Crystal & Space group & Functional & V/N [A^3/atom] \\
\hline
GaVO4 (gallium vanadate) & F-43m, no. 216 & GGA-PBEsol & 22 \\
BaPdSiGe2 & Fmm2, no. 42 & vdW-DF3-opt1 & 21 \\